Simulation summary

formula; symmetry; system; functional; remark; result
Ga₂MgSe₃Te; P1; under uniaxial strain of +1.5% in the [010] direction, other dimensions fixed; HSE06; -; calculated smallest direct gap 2.532 eV
Ca₂SrAs₂; P3̄m1; -; PET-OMat-S+D3(BJ) (machine-learned potential); -; formation energy -1.2 eV/atom
TiGe₃; I4/mmm; -; LDA; doubtful: the cell is unstable against strain in DFT; "elastic constant C11 125.3 GPa; elastic constant C12 148.1 GPa; elastic constant C13 66.61 GPa; elastic constant C33 136.1 GPa; elastic constant C44 -23.45 GPa"
InTl₂Sc₆S₃; C2/m; -; r2SCAN+rVV10; -; density of states within about 0.4 eV of the Fermi level 0.468 states/eV per atom
La₂Ag₂SiZn; P3m1; -; BEEF-vdW; -; formation energy -0.4 eV/atom
MgAl4; I4/m; -; r²SCAN; -; resistivity times mean free path, ρλ (along c) 6.238 10⁻¹⁶ Ω m²
Zn3InAl; P63mc; -; HSEsol; -; calculated band gap 0.0 eV
RbLiZnF6; P312; +0.75% uniaxial strain along [0001]; PET-OMAD-S (machine-learned potential); -; volume 16 Å³/atom